Calculated properties

r2SCAN predicts that Zr3HgO [Cmcm] has a plasma energy ħω_p (r2SCAN) of 3.33 eV, a line resistivity at 8 nm linewidth and 300 K (square cross-section, r2SCAN) of 35.4 μΩ cm, an electrical resistivity due to phonon scattering at 77 K, calculated with Ziman's formula and the r2SCAN functional of 9.36 μΩ cm, an electron transport lifetime τtr at 300 K (Drude model, r2SCAN) of 7.8 fs, a temperature coefficient of the phonon-limited resistivity at 300 K in r2SCAN of 0.364 % per K and a r2SCAN electrical resistivity anisotropy ratio (max/min) of 3.92. r2SCAN gives Ho2SCl2 [R-3m] a plasma energy ħω_p (r2SCAN) of 3.35 eV, a line resistivity at 8 nm linewidth and 300 K (square cross-section, r2SCAN) of 73.5 μΩ cm, an electrical resistivity due to phonon scattering at 77 K, calculated with Ziman's formula and the r2SCAN functional of 19.46 μΩ cm, an electron transport lifetime τtr at 300 K (Drude model, r2SCAN) of 4.8 fs, a temperature coefficient of the phonon-limited resistivity at 300 K in r2SCAN of 0.346 % per K and a resistivity anisotropy ρ_max/ρ_min of 913.73. r2SCAN gives zeta-Ta4C3 [R-3m] a plasma energy ħω_p (r2SCAN) of 3.99 eV, a line resistivity at 8 nm linewidth and 300 K (square cross-section, r2SCAN) of 38.4 μΩ cm, an electrical resistivity due to phonon scattering at 77 K, calculated with Ziman's formula and the r2SCAN functional of 2.88 μΩ cm, an electron transport lifetime τtr at 300 K (Drude model, r2SCAN) of 13.7 fs, a temperature coefficient of the phonon-limited resistivity at 300 K in r2SCAN of 0.416 % per K and a r2SCAN electrical resistivity anisotropy ratio (max/min) of 1.73. r2SCAN gives Sc5GeSe5 [C2/m] a plasma energy ħω_p (r2SCAN) of 2.82 eV, a line resistivity at 8 nm linewidth and 300 K (square cross-section, r2SCAN) of 46.6 μΩ cm, an electrical resistivity due to phonon scattering at 77 K, calculated with Ziman's formula and the r2SCAN functional of 3.26 μΩ cm, an electron transport lifetime τtr at 300 K (Drude model, r2SCAN) of 21.7 fs, a temperature coefficient of the phonon-limited resistivity at 300 K in r2SCAN of 0.382 % per K and a r2SCAN electrical resistivity anisotropy ratio (max/min) of 1.27. r2SCAN gives La7Ni16 [I-42m] a plasma energy ħω_p (r2SCAN) of 1.79 eV, a line resistivity at 8 nm linewidth and 300 K (square cross-section, r2SCAN) of 192.9 μΩ cm, an electrical resistivity due to phonon scattering at 77 K, calculated with Ziman's formula and the r2SCAN functional of 32.68 μΩ cm, an electron transport lifetime τtr at 300 K (Drude model, r2SCAN) of 9.2 fs, a temperature coefficient of the phonon-limited resistivity at 300 K in r2SCAN of 0.348 % per K and a resistivity anisotropy ρ_max/ρ_min of 1.06. the bands' velocities (r2SCAN, with PBEsol's spin-orbit correction) gives Mg2Tl [P-62m] a plasma energy ħω_p (r2SCAN) of 4.91 eV. r2SCAN predicts that Li4Sn [R-3m] has a plasma energy ħω_p (r2SCAN) of 3.61 eV, a line resistivity at 8 nm linewidth and 300 K (square cross-section, r2SCAN) of 60.0 μΩ cm, a phonon-limited electrical resistivity at 77 K from the Ziman formula of 6.99 μΩ cm, an electron transport lifetime τtr at 300 K (Drude model, r2SCAN) of 9.4 fs, a temperature coefficient of the phonon-limited resistivity at 300 K in r2SCAN of 0.369 % per K and a r2SCAN electrical resistivity anisotropy ratio (max/min) of 1.56. the bands' velocities (r2SCAN, with PBEsol's spin-orbit correction) gives HfTi4N4 [I4/m] a plasma energy ħω_p (r2SCAN) of 4.08 eV.